YLuTa2O8 in C2 (+2.4% biaxial strain in the (001) plane) was studied in DFT-r2SCAN, where its a-axis lattice constant equals 7.134 Å, its unit-cell parameter b equals 11.17 Å, its unit-cell parameter c equals 5.068 Å, its calculated density equals 8.391 g/cm³, its ⟨dNN⟩ equals 1.961 Å and its distance from yttrium to the closest atom in its first coordination shell equals 2.314 Å.
Ti3TaSi8 in C222, #21 was studied in DFT-r2SCAN, where its a-axis lattice constant equals 8.247 Å, its unit-cell parameter b equals 8.544 Å, its unit-cell parameter c equals 4.796 Å, its calculated density equals 5.397 g/cm³ and its ⟨dNN⟩ equals 2.530 Å.
NaY2FeO6 in R-3 (-1.5% uniaxial strain along [0001]) was studied in DFT-r2SCAN, where its a-axis lattice constant equals 5.609 Å, its unit-cell parameter c equals 12.65 Å, its calculated density equals 5.096 g/cm³, its ⟨dNN⟩ equals 1.959 Å, its distance from oxygen to the closest atom in its first coordination shell equals 1.845 Å and its longest O bond length in the first coordination shell equals 1.845 Å.
A 2D sheet of AlIn4GaSe6 was studied in DFT-PBE, where its a-axis lattice constant equals 6.923 Å, its ⟨dNN⟩ equals 2.558 Å and its thickness excluding van der Waals radii equals 5.171 Å.
HfZr2Ta3N6 in Pmm2 (+0.5% biaxial strain in the (010) plane) was studied in DFT-PBE, where its a-axis lattice constant equals 3.188 Å, its unit-cell parameter b equals 4.483 Å, its unit-cell parameter c equals 9.609 Å, its calculated density equals 11.95 g/cm³, its ⟨dNN⟩ equals 2.231 Å and its distance from tantalum to the closest atom in its first coordination shell equals 2.194 Å.
HfTi3C2N2 in Pmm2, #25 (-1.5% uniaxial strain along [010]) was studied in DFT-PBEsol, where its a-axis lattice constant equals 3.082 Å, its unit-cell parameter b equals 4.253 Å, its unit-cell parameter c equals 6.177 Å, its calculated density equals 7.673 g/cm³, its ⟨dNN⟩ equals 2.124 Å and its distance from carbon to the closest atom in its first coordination shell equals 2.118 Å.
Ta2W2Mo3 in C2/m, #12 (-1.6% biaxial strain in the (001) plane) was studied in DFT-r2SCAN, where its a-axis lattice constant equals 18.02 Å, its unit-cell parameter b equals 4.445 Å, its unit-cell parameter c equals 2.836 Å, its calculated density equals 14.95 g/cm³, its ⟨dNN⟩ equals 2.718 Å and its distance from tantalum to the closest atom in its first coordination shell equals 2.717 Å.
Within DFT-PBEsol, IrNi3GeSi3 in Pm, #6 is found to have an a-axis lattice constant of 5.226 Å, a unit-cell parameter b of 3.390 Å, a unit-cell parameter c of 5.805 Å, a calculated density of 8.480 g/cm³, a ⟨dNN⟩ of 2.318 Å and a β (conventional cell) of 90.11 degrees.
TiMoAlC in P-3m1, #164 (+2% biaxial strain in the (0001) plane) was studied in DFT-PBEsol, where its a-axis lattice constant equals 3.081 Å, its unit-cell parameter c equals 13.27 Å, its calculated density equals 5.565 g/cm³, its ⟨dNN⟩ equals 2.275 Å, its distance from titanium to the closest atom in its first coordination shell equals 2.107 Å and its longest Ti bond length in the first coordination shell equals 2.107 Å.
CrWMoO9 in P2/m, #10 was studied in DFT-PBEsol, where its a-axis lattice constant equals 7.165 Å, its unit-cell parameter b equals 3.744 Å, its unit-cell parameter c equals 7.174 Å, its calculated density equals 4.663 g/cm³, its ⟨dNN⟩ equals 1.843 Å and its β (conventional cell) equals 118.3 degrees.
La2Ni12P7 in P-3 was studied in DFT-PBE, where its a-axis lattice constant equals 9.137 Å and its unit-cell parameter c equals 3.788 Å.
Within DFT-PBE, Ga3Al3N5As in Cm, #8 (+2% biaxial strain in the (010) plane) is found to have an a-axis lattice constant of 12.57 Å, a unit-cell parameter b of 3.244 Å, a unit-cell parameter c of 8.034 Å, a calculated density of 4.581 g/cm³, a ⟨dNN⟩ of 1.997 Å and a distance from gallium to the closest atom in its first coordination shell of 1.975 Å.
Within DFT-PBE, CaTiO2Te in P3m1, #156 is found to have an a-axis lattice constant of 3.660 Å, a unit-cell parameter c of 7.222 Å, a calculated density of 4.905 g/cm³, a ⟨dNN⟩ of 2.219 Å, a distance from oxygen to the closest atom in its first coordination shell of 1.906 Å and a longest O bond length in the first coordination shell of 2.679 Å.
InGa3Sb4 in Amm2 was studied in DFT-r2SCAN, where its a-axis lattice constant equals 4.413 Å, its unit-cell parameter b equals 8.835 Å, its unit-cell parameter c equals 12.49 Å, its calculated density equals 5.531 g/cm³, its ⟨dNN⟩ equals 2.679 Å and its distance from indium to the closest atom in its first coordination shell equals 2.775 Å.
Within DFT-r2SCAN, Y3ScIn2N6 in Pmmm, #47 (+1% biaxial strain in the (001) plane) is found to have an a-axis lattice constant of 3.413 Å, a unit-cell parameter b of 4.805 Å, a unit-cell parameter c of 10.07 Å, a calculated density of 6.289 g/cm³, a ⟨dNN⟩ of 2.378 Å and a distance from nitrogen to the closest atom in its first coordination shell of 2.324 Å.
Hf2N in P42/mnm, #136 (+3.6% biaxial strain in the (001) plane) was studied in DFT-PBEsol, where its a-axis lattice constant equals 5.479 Å, its unit-cell parameter c equals 3.168 Å, its calculated density equals 12.96 g/cm³, its ⟨dNN⟩ equals 2.227 Å, its distance from hafnium to the closest atom in its first coordination shell equals 2.227 Å and its longest Hf bond length in the first coordination shell equals 2.309 Å.